Simulation summary

According to r²SCAN+rVV10, NaBiZnCl6 in P-31c has a volume of 25.2 Å³/atom.
According to r2SCAN meta-GGA, Ba2Ga5Sn3 in C2/c, monoclinic has a volume of 26.1 Å³/atom.
At the r2SCAN meta-GGA level, RbAsBrF3 in P-1, triclinic shows a volume of 22.0 Å³/atom.
According to r2SCAN meta-GGA, Ta2V3Sn in P63/mmc, hexagonal has a volume of 16.0 Å³/atom.
According to r2SCAN meta-GGA, Sr2MgCu2 in P4/mbm has a volume of 27.0 Å³/atom.
According to r2SCAN meta-GGA, ScMnC in C2/m has a volume of 11.9 Å³/atom.
At the r²SCAN+rVV10 level, C26H39Cl2N2O4Y in C2 shows a volume of 8.9 Å³/atom.
At the r2SCAN meta-GGA level, NbVMn in Imma shows a volume of 14.5 Å³/atom.
At the r²SCAN+U level, MoO(SO4) in P-1, triclinic shows a volume of 12.6 Å³/atom.
At the r²SCAN+rVV10 level, C13H11ClO3S in P-1 shows a volume of 10.4 Å³/atom.
At the r2SCAN meta-GGA level, Cu4FeS4 in I-42m shows a volume of 16.6 Å³/atom.
At the r2SCAN meta-GGA level, Y5Rh2In4 in Pbam, orthorhombic shows a volume of 24.0 Å³/atom.